First-principles data

With HSE03, we obtain for GeSi2N4 (Pm) a theoretical widest gap near the Fermi level of 5.000 eV and a theoretical gap between filled and empty levels of 5.000 eV.